Calculations on ordered GeS0.25Se0.75 (Pm) with DFT (LDA) yield a reciprocal of the direction-averaged inverse hole effective mass of 0.532 m_0. With rev-vdW-DF2, we obtain for Ge1 Hf1 O8 Ti2 (Pmm2) a reciprocal of the direction-averaged inverse hole effective mass of 2.093 m_0. With SCAN, we obtain for ordered Sn0.5Ge0.5Se (Pmn2_1) (under biaxial strain of +1.6% in the (010) plane) a reciprocal of the direction-averaged inverse hole effective mass of 0.257 m_0. Calculations on Mg3 Se1 Te2 (P3m1) with DFT-r2SCAN yield a reciprocal of the direction-averaged inverse hole effective mass of 0.616 m_0.